Simulation summary

We ran DD-PBE0 on HSE06 geometries on Fe on Ga's site in wurtzite GaN (P63mc) (charge -1, spin 2, about Cs symmetry, nucleus: Ga with 4 N at 1.92 to 1.96 Å, 3.15 Å from the atom with the most spin) (remark: the isotropic part lacks core polarization) and found that its isotropic ⁶⁹Ga hyperfine coupling a is 10.6 MHz and its axial ⁶⁹Ga hyperfine coupling b (A∥ = a + 2b) is 0.76 MHz.